DFT results

O vacancy with 2 La in place of Hf and Zr beside it near the interface of orthorhombic Hf0.5Zr0.5O2(100) on amorphous Al2O3, 0.0 Å into the a-Al2O3 from interface 1 by HSE06 hybrid DFT (remark: one site in one model; a lower structure may be missing; a hybrid's energy for a metal is a doubtful reference; not checked against measurements) -> passivation reaction energy (negative if exothermic) exchanging atoms with double hcp La, hcp Hf and hcp Zr (Fermi level at mid-gap of orthorhombic Hf0.5Zr0.5O2) 2.45 eV